Simulation summary

PBEsol gives Pb occupying Al lattice sites at the Σ7 (321)[-111] symmetric tilt grain boundary in fcc Al (Pb at one atom per 0.30 nm² of GB, loading along the GB normal at 0 K, no Poisson relaxation, 52-site bicrystal cell, narrowest dimension 4.9 Å, GB separation 14 Å, strain from clean bicrystal length L0, σ > 0 in tension) a normal stress under 18% tensile strain of 7.5 GPa and a normal stress under 19.5% tensile strain of 7.6 GPa. PBEsol gives perfect-lattice bcc W (tensile test along the (112) normal at 0 K with fixed in-plane lattice parameters and no shear, slip prevented by using the smallest cell, tension taken as positive) a normal stress under 0% tensile strain of -0.3 GPa, a normal stress under 3% tensile strain of 13.7 GPa, a normal stress under 6% tensile strain of 24.8 GPa, a normal stress under 9% tensile strain of 33.6 GPa, a normal stress under 12% tensile strain of 39.6 GPa and a normal stress under 15% tensile strain of 43.7 GPa. PBEsol gives pristine fcc Cu (tensile test along the (513) normal at 0 K with fixed in-plane lattice parameters and no shear, slip prevented by using the smallest cell, tension taken as positive) a normal stress under 0% tensile strain of 0.0 GPa, a normal stress under 3% tensile strain of 6.4 GPa, a normal stress under 6% tensile strain of 11.4 GPa, a normal stress under 9% tensile strain of 15.3 GPa, a normal stress under 12% tensile strain of 18.2 GPa and a normal stress under 15% tensile strain of 20.0 GPa.